Calculated properties

## Ru$_2$Al$_3$ (space group I4/mmm), Li$_{\mathrm{Ru}}$ center, 25% Li
PBEsol results
density of states within about 0.4 eV of the Fermi energy: 0.358 states/eV per atom

## Pd5Ag2Bi (space group C2/m)
optPBE-vdW results
density of states within about 0.4 eV of the Fermi energy: 0.438 states/eV per atom

## SnGe2 (space group Cm)
r2SCAN+SOC results
density of states within about 0.4 eV of the Fermi energy: 0.083 states/eV per atom

## Mg4La2PdAu (space group Amm2)
HISS results
density of states within about 0.4 eV of the Fermi energy: 0.474 states/eV per atom